{"formula": "iodide sodalite (Na4Al3Si3O12I)", "xc": "r²SCAN", "rms displacement along one axis at 298 K (Na) [Å]": 0.141, "rms displacement along one axis at 298 K (Al) [Å]": 0.079, "rms displacement along one axis at 298 K (Si) [Å]": 0.076, "rms displacement along one axis at 298 K (O) [Å]": 0.106, "rms displacement along one axis at 298 K (I) [Å]": 0.176}
{"formula": "AgTaO3", "sg": "R3c", "xc": "r²SCAN", "rms displacement along one axis at 298 K (Ag) [Å]": 0.109, "rms displacement along one axis at 298 K (Ta) [Å]": 0.069, "rms displacement along one axis at 298 K (O) [Å]": 0.090}
{"formula": "Li2U3O7(PO4)2", "sg": "I4_1/amd, No. 141", "xc": "r²SCAN", "rms displacement along one axis at 298 K (Li) [Å]": 0.149, "rms displacement along one axis at 298 K (U) [Å]": 0.081, "rms displacement along one axis at 298 K (P) [Å]": 0.081, "rms displacement along one axis at 298 K (O) [Å]": 0.125}
{"formula": "CsCl-type LaMg", "xc": "r²SCAN", "rms displacement along one axis at 298 K (La) [Å]": 0.124, "rms displacement along one axis at 298 K (Mg) [Å]": 0.140}
{"formula": "Ta4Co2N", "sg": "Fd-3m", "xc": "r²SCAN", "rms displacement along one axis at 298 K (Ta) [Å]": 0.054, "rms displacement along one axis at 298 K (Co) [Å]": 0.068, "rms displacement along one axis at 298 K (N) [Å]": 0.059}
{"formula": "NiPt5", "sg": "Cmmm, No. 65", "xc": "r²SCAN", "rms displacement along one axis at 298 K (Ni) [Å]": 0.080, "rms displacement along one axis at 298 K (Pt) [Å]": 0.069}
{"formula": "tetragonal Nb5Ge3", "xc": "r²SCAN", "rms displacement along one axis at 298 K (Nb) [Å]": 0.060, "rms displacement along one axis at 298 K (Ge) [Å]": 0.061}
{"formula": "Pb2(BO3)F", "sg": "P6_3/m, No. 176", "xc": "r²SCAN", "rms displacement along one axis at 298 K (Pb) [Å]": 0.110, "rms displacement along one axis at 298 K (B) [Å]": 0.104, "rms displacement along one axis at 298 K (O) [Å]": 0.126, "rms displacement along one axis at 298 K (F) [Å]": 0.169}
{"formula": "alpha-niobium oxide phosphate", "xc": "r²SCAN", "rms displacement along one axis at 298 K (Nb) [Å]": 0.059, "rms displacement along one axis at 298 K (P) [Å]": 0.065, "rms displacement along one axis at 298 K (O) [Å]": 0.093}
{"formula": "CaMgGe2O6", "sg": "C2/c, No. 15", "xc": "r²SCAN", "rms displacement along one axis at 298 K (Ca) [Å]": 0.082, "rms displacement along one axis at 298 K (Mg) [Å]": 0.074, "rms displacement along one axis at 298 K (Ge) [Å]": 0.065, "rms displacement along one axis at 298 K (O) [Å]": 0.083}
{"formula": "Sc2SeO6", "sg": "P321", "xc": "r²SCAN", "rms displacement along one axis at 298 K (Sc) [Å]": 0.067, "rms displacement along one axis at 298 K (Se) [Å]": 0.057, "rms displacement along one axis at 298 K (O) [Å]": 0.078}
{"formula": "V2C", "sg": "P-3m1", "xc": "r²SCAN", "rms displacement along one axis at 298 K (V) [Å]": 0.054, "rms displacement along one axis at 298 K (C) [Å]": 0.059}
{"formula": "samarium scandium oxide (SmScO3)", "sg": "Pnma, No. 62", "xc": "r²SCAN", "rms displacement along one axis at 298 K (Sm) [Å]": 0.069, "rms displacement along one axis at 298 K (Sc) [Å]": 0.062, "rms displacement along one axis at 298 K (O) [Å]": 0.080}
{"formula": "Na3SmBr6", "sg": "R-3, No. 148", "xc": "r2SCAN+rVV10", "rms displacement along one axis at 298 K (Na) [Å]": 0.181, "rms displacement along one axis at 298 K (Sm) [Å]": 0.137, "rms displacement along one axis at 298 K (Br) [Å]": 0.171}
{"formula": "Cs2KCoCl6", "sg": "Immm, No. 71", "xc": "r2SCAN+U+rVV10", "rms displacement along one axis at 298 K (Cs) [Å]": 0.179, "rms displacement along one axis at 298 K (K) [Å]": 0.130, "rms displacement along one axis at 298 K (Co) [Å]": 0.119, "rms displacement along one axis at 298 K (Cl) [Å]": 0.200}
{"formula": "Ba4AgCuO6", "sg": "Cmcm, No. 63", "xc": "r²SCAN", "rms displacement along one axis at 298 K (Ag) [Å]": 0.088, "rms displacement along one axis at 298 K (Ba) [Å]": 0.087, "rms displacement along one axis at 298 K (Cu) [Å]": 0.076, "rms displacement along one axis at 298 K (O) [Å]": 0.100}